First-principles data

* matlockite-type SrFBr [P4/nmm, tetragonal], (1 0 0) slab, film 4.2 angstroms in thickness: PBEsol conduction band minimum below the vacuum level 2.25 eV
* LiMoC2 [R-3m], (11-20) surface, 6.1 Å film: LDA average DOS within approximately ±0.2 eV of the Fermi level 0.251 states/eV per atom
* SrZnOS [Cmcm]: MACE-MPA-0 (machine-learned potential) formation energy from the elements -1.85 eV atom⁻¹
* HfWO4 [I-4m2, tetragonal]: PBE atomic volume 12.9 Å³/atom
* gallium arsenide (GaAs), Te_As, 1/16 substitution: SCAN (remark: doubtful: it includes the strain energy of another functional's geometry) substitution energy E_sub 1.20 eV
* SrHfCu2Sb4 [P4mm, tetragonal], neutral O_i, 32 atoms per supercell, pure elements as reference: MACE-MPA-0 (machine-learned potential) formation energy -2.36 eV
* Pd3PtTe4 [P-3m1, trigonal]: LDA average DOS within approximately ±0.2 eV of the Fermi level 0.500 states/eV per atom
* orthorhombic calcium bromide, (0 0 1) slab, film 8.6 angstroms in thickness: HSE06 ionisation energy 7.65 eV
* Si3Ge3N8 [Pm], Al substituting for Ge (site 3 of 3), 16.7% Al: r²SCAN (remark: doubtful: the moment doesn't fit the electron count, so bands are partly filled on this k-mesh) total magnetic moment per cell 0.550 Bohr magnetons, largest local spin magnetic moment μ_spin 0.150 Bohr magnetons
* lead tetrafluoride (PbF4) [I4/mmm, tetragonal]: LDA theoretical width of the largest electronic gap close to E_F 1.788 eV, theoretical energy of the lowest unoccupied state relative to the highest occupied state 1.788 eV
* BiSbSTe2 [R3m, rhombohedral], two-dimensional structure, 2-layer: PBE+D3(BJ) (remark: doubtful) ionisation energy 4.47 eV
* InSbTeSe2, two-dimensional structure: PBEsol formation energy from the elements -0.29 eV atom⁻¹
* FeCoPt [P3m1, trigonal], (11-20) slab, film 4.0 angstroms in thickness: EAM (force field) surface formation energy 2.61 J m⁻²
* NiZnSn8 [C222, orthorhombic], (1 0 0) slab, film 12.9 angstroms in thickness: PBE mean nearest-neighbour (NN) spacing 2.679 Å, vertical distance between the film's topmost and bottommost nuclei 12.22 Å, shortest interatomic distance d_min 2.577 Å
* Cs2Pt3Se4 [Fmmm, orthorhombic]: rev-vdW-DF2 atomic volume 29.4 Å³/atom
* hexagonal Gd2O3 [P-3m1], (0001) surface, 17.3 Å film: PBEsol total magnetic moment per atom 2.80 μ_B/atom
* hexagonal-diamond germanium [P63/mmc, hexagonal], (0001) slab, H-terminated 10.1 Å slab: HSE06 ionisation energy 4.72 eV
* PdSeS [Pca21, orthorhombic], neutral v_S, 24 atoms per supercell, pure elements as reference: r²SCAN+rVV10 formation energy 2.07 eV
* Sb2S2BrI [Pmn21, orthorhombic], two-dimensional structure, thickness 1 layer: r²SCAN+rVV10 (remark: doubtful: it includes the strain energy of another functional's geometry) formation energy from the elements -0.50 eV atom⁻¹
* Au3CuIn2 [P4mm, tetragonal], Hg_Au (next to 1 Au, 4 Cu and 5 In), 1/12 substitution: PBEsol average DOS within approximately ±0.4 eV of the Fermi level 0.300 states/eV per atom
* Cd2Zn6S7Se [P3m1], neutral Cd vacancy (next to 3 S and 1 Se), 48-atom cell, from the pure elements: SevenNet-0 (machine-learned potential) formation energy 2.60 eV
* magnesium orthostannate (Mg2SnO4) [Pbam, orthorhombic], (0 1 0) slab, film 14.7 angstroms in thickness: PBE0@PBE theoretical direct band gap 5.531 eV
* Pb2SnSiO6 [R-3, rhombohedral]: MS2 electron effective mass m* 0.34 m_e
* K2NiAs2 [C2/c, monoclinic]: PBE a-axis lattice constant 6.626 Å, unit-cell parameter b 14.13 Å, lattice parameter c 5.786 Å